First-principles data

At the DFT-PBEsol level, Co3Pd2Pt3 in P3m1 shows a DOS within ~0.2 eV of E_F of 1.052 states/eV per atom, an electron spin polarization in an energy window around E_F of -59.15 %, a highest spin moment of any atom of 1.969 μB, a magnetocrystalline anisotropy per atom (positive favours an easy axis over an easy plane) of 0.639 meV/atom, a magnetocrystalline anisotropy energy density (positive for an easy axis) of 7.596 MJ/m³ and an atomic orbital magnetic moment (most magnetic element) of 0.079 μB. According to optB88-vdW, CoB in Pnma ([100], [010] shear strain component = +4.5%) (remark: doubtful: the average over energy may be far from the value at the Fermi level itself, and can even change the other way) has a DOS within ~0.2 eV of E_F of 0.197 states/eV per atom. At the rev-vdW-DF2 level, MnN2Se2 in P-3m1 (+3% biaxial strain in the (0001) plane, other dimensions held) shows a DOS within ~0.2 eV of E_F of 0.242 states/eV per atom, an electron spin polarization in an energy window around E_F of -48.70 %, a highest spin moment of any atom of 2.910 μB, an energy difference ΔE with respect to the unstrained lattice of 4.844 meV/atom and an average in-plane stress (σ_xx + σ_yy)/2 (tensile > 0) of 1.307 GPa. According to DFT (LDA), Co3AgAl4 in P4/mmm has a DOS within ~0.2 eV of E_F of 0.500 states/eV per atom. At the DFT-r2SCAN level, WTiSi3C5 in P3m1 shows a DOS within ~0.2 eV of E_F of 0.310 states/eV per atom. According to HLE17, TaNb2Cr2N5 in Imm2 (at 15 GPa) has a DOS within ~0.2 eV of E_F of 0.413 states/eV per atom, an electron spin polarization in an energy window around E_F of 8.50 % and a highest spin moment of any atom of 3.244 μB. At the rev-vdW-DF2 level, Ti3Te4 in R-3m shows a DOS within ~0.2 eV of E_F of 1.185 states/eV per atom, an electron spin polarization in an energy window around E_F of 51.18 % and a highest spin moment of any atom of 0.894 μB. According to rVV10, NbSn2Se2S4 in C2/m (biaxially strained by -1.5% in the (001) plane) has a DOS within ~0.2 eV of E_F of 0.300 states/eV per atom, an energy difference ΔE with respect to the unstrained lattice of 3.149 meV/atom and an average in-plane stress (σ_xx + σ_yy)/2 (tensile > 0) of -1.465 GPa.